full-Heusler Co<sub>2</sub>GaMn(110) surface, 4.0 Å thick film by PBE -> WF 4.4 eV
trigonal AlGa<sub>2</sub>P<sub>3</sub> in P3m1, No. 156, Fe<sub>Ga</sub> (site 1 of 2), 1/8 substitution by PBEsol (remark: doubtful) -> cell spin magnetic moment 3.083 Bohr magnetons
trigonal Al<sub>2</sub>As<sub>3</sub>B in P3m1, No. 156 by HSE06@PBE -> computed energy gap 1.1 eV
B2 AuMg(110) surface in Pm-3m, No. 221, 9.2 Å thick film by PBEsol -> surface energy σ 1.0 J m-2
rhombohedral ordered In<sub>0.5</sub>Ga<sub>0.5</sub>Bi(11-20) surface in R-3m, No. 166, 8.5 Å thick film by PW91 -> computed energy gap 0.0 eV
HfTiN2 in P4/nmm, (100) surface, 6.3 Å film by rev-vdW-DF2 -> computed energy gap 0.0 eV
L12 MnNi<sub>3</sub> in Pm-3m, No. 221 by PBE -> cell length a 3.566 angstrom, D<sub>calc</sub> 8.461 g/cm3, average distance from each atom to its closest neighbor 2.521 angstrom, shortest interatomic distance 2.521 angstrom; vs expt.: a = 3.58 Å (cP4)
orthorhombic Ge<sub>2</sub>PbSi in Pmn2<sub>1</sub>, No. 31 by PBE -> density of states N(E) averaged over approximately E<sub>F</sub> ± 0.4 eV 0.138 states/eV per atom